{"compound": "SnPbCd2Br4I4", "space_group": "P-1", "method": "r2SCAN+rVV10", "CBM effective mass [m₀]": 0.60}
{"compound": "Au₂In₆Sn", "space_group": "P3̄m1", "system": "neutral Au vacancy, relative to the pure elements, supercell of 36 atoms", "method": "BEEF-vdW", "remark": "doubtful: it includes the strain energy of another functional's geometry", "formation energy [eV]": 0.59}
{"compound": "La₄Cu₈As₅P", "space_group": "C2", "method": "PET-OMat-S (machine-learned potential)", "polycrystalline transverse sound velocity [km/s]": 2.027, "elastic Debye temperature θ_D [K]": 252.4}
{"compound": "Sr2Pt4Al3Si", "space_group": "C222", "system": "Pb substituting for Al (4-fold site), 1 in 9", "method": "r2SCAN", "D(E) averaged from about 0.4 eV below to about 0.4 eV above E_F [states/eV per atom]": 0.424}
{"compound": "Rh₂CuAl₈", "space_group": "C2/m", "system": "neutral Rh vacancy, 33 atoms/cell", "method": "r2SCAN+rVV10+SOC", "D(E) averaged from about 0.4 eV below to about 0.4 eV above E_F [states/eV per atom]": 0.277}
{"compound": "ZrTaCSn", "space_group": "P3̄m1", "system": "(101̄0) facet, d_slab = 11.4 Å", "method": "PBEsol", "vacuum work function [eV]": 3.70}
{"compound": "Y₂Mo₂Ge₂C", "space_group": "C2/m", "system": "(100) facet, d_slab = 9.2 Å", "method": "LDA", "vacuum work function [eV]": 3.78}
{"compound": "Mg₃RhCu₂", "space_group": "P4/mmm", "method": "r2SCAN", "D(E) averaged from about 0.2 eV below to about 0.2 eV above E_F [states/eV per atom]": 0.316}
{"compound": "SrAuP", "space_group": "P6̄m2", "system": "(112̄0) facet, d_slab = 10.6 Å", "method": "MS1", "remark": "doubtful: it includes the strain energy of another functional's geometry", "surface energy per unit area [J/m^2]": 0.79}
{"compound": "Mg₃LaY₂Zn₆In₃", "space_group": "C2", "method": "SOGGA", "computed band gap [eV]": 0.00}
{"compound": "hafnium germanate", "space_group": "I4₁/amd", "system": "(100) facet, d_slab = 10.0 Å", "method": "HSE06", "ionization energy [eV]": 8.36}
{"compound": "Zr2Pt3Se10", "space_group": "C2/m", "system": "sheet, 1 layer", "method": "SG4", "ionization energy [eV]": 5.16}
{"compound": "Y₂RuNi", "space_group": "Fm3̄m", "system": "(110) facet, d_slab = 7.1 Å", "method": "SevenNet-0 (machine-learned potential)", "surface energy per unit area [J/m^2]": 1.07}
{"compound": "CaPtH4", "space_group": "Immm", "system": "(100) surface, 5.8 Å film", "method": "r2SCAN", "surface energy per unit area [J/m^2]": 0.70}
{"compound": "Ca₂AuO₂Br", "space_group": "R3̄m", "system": "(112̄0) facet, d_slab = 5.7 Å", "method": "r2SCAN+D4", "ionization energy [eV]": 4.21}
{"compound": "ZnBi2MnO6", "space_group": "R3", "method": "MN12-SX", "computed widest gap in the density of states around E_F [eV]": 2.329, "computed HOMO-LUMO gap [eV]": 2.329, "largest on-site spin moment [μB]": 3.081}
{"compound": "RbMgSb", "space_group": "P4/nmm", "system": "(100) facet, d_slab = 17.0 Å", "method": "r2SCAN", "electron affinity [eV]": 2.20}
{"compound": "ordered Mg₀.₇₅Zn₀.₂₅Ga", "space_group": "Immm", "system": "(100) facet, d_slab = 6.0 Å", "method": "r2SCAN+SOC", "vacuum work function [eV]": 3.38}
{"compound": "HfZrGe2O8", "space_group": "P-1", "method": "SevenNet-l3i5 (machine-learned potential)", "formation energy per atom [eV atom⁻¹]": -2.45}
{"compound": "FrKCl2", "space_group": "R-3m", "system": "(11-20) surface, 4.7 Å film", "method": "r2SCAN", "electron affinity [eV]": 0.95}
{"compound": "LaRhPdP₂", "space_group": "P4/nmm", "system": "(100) facet, d_slab = 6.3 Å", "method": "HSE06", "remark": "doubtful: it includes the strain energy of another functional's geometry", "surface energy per unit area [J/m^2]": 1.30}
{"compound": "Sc₃RhCo₂", "space_group": "P4/mmm", "system": "(101) facet, d_slab = 11.8 Å", "method": "r2SCAN", "remark": "doubtful", "D(E) averaged from about 0.2 eV below to about 0.2 eV above E_F [states/eV per atom]": 0.429}
{"compound": "Ruddlesden–Popper Cs₂PbCl₂I₂", "method": "HSE06", "volume per atom [A^3/atom]": 45.3}
{"compound": "Ga2AlAsSb2", "space_group": "P2", "system": "P substituting for Sb (site 3 of 3), 1 in 8", "method": "MACE-MPA-0 (machine-learned potential)", "substitution energy E_sub [eV]": -0.44}
{"compound": "Nb3MoAl2C2", "space_group": "P3m1", "method": "PET-OMat-S (machine-learned potential)", "volume per atom [A^3/atom]": 14.5}
{"compound": "Hf₂Zr₃S₇Se₃", "space_group": "Cm", "system": "two-dimensional (2D) nanosheet, 1L", "method": "rVV10", "remark": "doubtful", "CBM effective mass [m₀]": 0.48}
{"compound": "zinc metasilicate", "space_group": "Pnc2", "system": "(010) facet, d_slab = 10.8 Å", "method": "PBEsol", "ionization energy [eV]": 6.82}
{"compound": "Mg6In2N", "space_group": "Fm-3m", "method": "LDA", "D(E) averaged from about 0.2 eV below to about 0.2 eV above E_F [states/eV per atom]": 0.439}
{"compound": "SnSi15", "space_group": "P3m1", "system": "neutral Si vacancy (site 5 of 15), 64-atom cell, Si-rich", "method": "LDA", "remark": "doubtful: it includes the strain energy of another functional's geometry", "formation energy [eV]": 2.75}
{"compound": "ScTi5Co6", "space_group": "Immm", "method": "PBEsol", "incompressibility [GPa]": 167}
{"compound": "LiLa₂FeO₆", "space_group": "R3̄", "method": "TPSS", "remark": "not the ground state", "computed widest gap in the density of states around E_F [eV]": 0.690, "computed HOMO-LUMO gap [eV]": 0.690}
{"compound": "ordered WSe₀.₅Te₁.₅", "space_group": "P2/m", "system": "two-dimensional (2D) nanosheet, 4-layer stack", "method": "r2SCAN+rVV10", "hole effective mass (harmonic mean over directions) [m₀]": 1.449}